First-principles data

Ag1 Al1 Mg2 Se4(100) slab in I-42m, no. 121, d_slab = 11.9 Å by DFT (PBEsol) => electron affinity 4.78 eV
Ho1 Li1 Se2(11-20) slab in R-3m, no. 166, d_slab = 4.0 Å by DFT (PBEsol) => electron affinity 5.00 eV
B5N4P in I-4, (100) surface, 9.0 Å film by r2SCAN+D4 => electron affinity 3.57 eV
Ba3 Ge1 O1(100) slab in Pnma, no. 62, d_slab = 3.8 Å by r2SCAN+rVV10 => electron affinity 2.14 eV
As1 Au1 Sr1(11-20) slab in P6₃/mmc, no. 194, d_slab = 4.5 Å by TM => electron affinity 2.95 eV
Ca2GeS4 in Fddd, (001) surface, 11.3 Å film by hybrid DFT (HSE06) => electron affinity 3.51 eV
Bi1 Cs1 Rb1 Tl1(010) slab in Imm2, no. 44, d_slab = 12.5 Å by hybrid DFT (HSE06) => electron affinity 1.63 eV
B1 C1 Li1(11-20) slab in P6₃/mmc, no. 194, d_slab = 6.9 Å by vdW-DF-cx => electron affinity 3.46 eV
Cu2ZrS3 in C2/m, (001) surface, 12.8 Å film by hybrid DFT (HSE06) => electron affinity 3.83 eV
Ge3 Se1 Te2(11-20) slab in P3m1, no. 156, d_slab = 4.1 Å by DFT (PBEsol) => electron affinity 4.07 eV
TiSn4S8Se2 in C2/m, sheet, 2 layers by DFT-LDA => electron affinity 6.16 eV
HgZn3SSe3 in Cm, (010) surface, 4.0 Å film by EV93 => electron affinity 3.21 eV
In2BP3 in I-4m2, (100) surface, 7.5 Å film by DFT (r2SCAN) => electron affinity 4.60 eV
O6 Pb3 Sn1(11-20) slab in R-3, no. 148, d_slab = 8.9 Å by DFT (r2SCAN) (remark: doubtful: the cells may differ in a second way, such as a distortion that only some of them made, so their differences needn't come from the stated change) => electron affinity 4.38 eV
Cs2CuAuBr6 in I4/mmm, (100) surface, 7.5 Å film by HISS+SOC => electron affinity 4.78 eV
Bi2 S2 Te1 in R3m, no. 160, sheet, 1L by DFT-LDA (remark: doubtful) => electron affinity 5.51 eV
ordered Hf₀.₅Zr₀.₅S₂ in C2/m, no. 12, sheet, 2L by rev-vdW-DF2 => electron affinity 5.46 eV
Ag2 Ra1 S4 Sn1(010) slab in I222, no. 23, d_slab = 3.6 Å by DFT (r2SCAN) => electron affinity 3.58 eV
B1 Mg3 N3(0001) slab in P6₃/m, no. 176, d_slab = 6.7 Å by PBEsol+D3(BJ) => electron affinity 2.81 eV
ordered NiSe₀.₅S₁.₅, Te atom occupying a Se lattice site (Te(Se)) in a sheet, 1 of 6 replaced by HISS (remark: doubtful) => electron affinity 5.03 eV
InGaAl2O6 in C2/c, (001) surface, 10.4 Å film by r2SCAN+D3(BJ) => electron affinity 4.92 eV
RaRhF6 in R-3m, (11-20) surface, 7.6 Å film by DFT (r2SCAN) => electron affinity 6.70 eV
Ga2Al3AsSb4 in Cm, (010) surface, 8.6 Å film by DFT (r2SCAN) => electron affinity 4.00 eV
Cs1 O1(110) slab in Cmce, no. 64, d_slab = 10.6 Å by r2SCAN+D4 => electron affinity 0.46 eV